DFT results

Hf₂Zn₃ (space group Cmcm) by r²SCAN => V/N 17 Å³/atom